Simulation summary

1. Y3As2Te in Immm, No. 71: DFT (r2SCAN) average volume per atom 26 Å³/atom
2. MgCoO2 (magnesium cobalt oxide) in P2_1/m, No. 11: hybrid DFT (HSE06) (remark: without scattering by spins) κph(300 K) along a from HSE06 Boltzmann transport calculations 14.11 W/m·K, b-axis lattice thermal conductivity at room temperature (HSE06, phonon BTE) 18.60 W/m·K, κL,c (300 K, BTE, HSE06) 13.90 W/m·K, isotopically pure mean κL at room temperature (HSE06, BTE) 15.39 W/m·K, highest principal lattice thermal conductivity at room temperature from the Peierls–Boltzmann equation with the HSE06 hybrid functional 18.60 W/m·K
3. L21 TbCu2In(111) surface: DFT (PBEsol) surface formation energy 1.4 J m-2
4. KTbO2 (potassium terbium oxide) in R-3m, No. 166: r2SCANh (remark: 4f levels left out) calculated E_gap 5.3 eV